At the mTASK level, the (100) surface of Li₂ZrO₃ (No. 65) (6.3 Å slab) shows an ionization energy of 4.0 eV. According to PET-OMat-S (machine-learned potential), AgAu₃In (No. 15) has a formation energy of -0.1 eV per atom. According to r2SCAN meta-GGA, Zr5Rh2Pt (Fmmm) has a density of states within about 0.4 eV of the Fermi level of 1.046 states/eV per atom. At the DFT (PBEsol) level, the (110) surface of PbFe₂SnO₆ (No. 31) (8.9 Å slab) (remark: not the ground state) shows a magnetic moment of 0.8 μB per atom. According to r2SCAN meta-GGA, a Nb substitutional on Ti in ordered Hf₀.₇₅Ti₀.₂₅As (No. 156) (1 in every 4 substituted) has a density of states within about 0.4 eV of the Fermi level of 0.364 states/eV per atom. According to DFT (PBEsol), the (001) surface of AgAl₆ (No. 139) (13.7 Å slab) has a density of states within about 0.2 eV of the Fermi level of 0.408 states/eV per atom. According to HSE06 hybrid DFT, Ti₄Cu₅Ag (No. 65) has a volume of 15 Å³ per atom. At the r2SCAN meta-GGA level, Pd substituting for Au (site 2 of 3) in La2Au4Ga3Al (C222) (1 in 12) (remark: doubtful: it includes the strain energy of another functional's geometry) shows a substitution energy of -0.3 eV. At the DFT (PBEsol) level, the (010) surface of ordered Mg₀.₄Cd₀.₆Se₀.₄Te₀.₆ (No. 44) (4.5 Å slab) shows an electron affinity of 3.7 eV. According to SCAN, neutral Al on the Ga site in GaAl₅ (No. 164) (supercell of 24 atoms) has a density of states within about 0.4 eV of the Fermi level of 0.392 states/eV per atom. At the r2SCAN meta-GGA level, the (100) surface of CaYZn4 (Immm) (8.8 Å film) shows a work function of 3.7 eV. At the r2SCAN meta-GGA level, the (100) surface of TiMn₂Ga₃ (No. 65) (7.6 Å slab) (remark: doubtful) shows a surface energy of 1.4 J/m². According to mBEEF, a nanosheet of Cu₂Sb₂S₅ (No. 12) (thickness of 2 layers) has a density of states within about 0.2 eV of the Fermi level of 0.555 states/eV per atom. According to DFT (PBEsol), the (112̄0) surface of TbTlSe₂ (No. 166) (4.1 Å slab) has a theoretical band gap of 0.0 eV. At the DFT (PBEsol) level, CaMnSb₂ (No. 129) (remark: not the ground state) shows a lattice constant a of 4.291 Å, a lattice constant c of 10.23 Å, a density of 5.972 g/cm³, a mean distance to the nearest neighbour of 2.884 Å and a shortest distance between two atoms of 2.633 Å. In the lab, CaMnSb2 (SrZnSb2 type, Pnma) shows a density of 5.43 g/cm³ (single crystal, X-ray density, X-ray diffraction). At the r2SCAN meta-GGA level, Mo₂Ru₃Si₃Ge₂ (No. 10) shows a lattice constant a of 6.752 Å, a lattice constant b of 2.934 Å and a lattice constant c of 6.792 Å.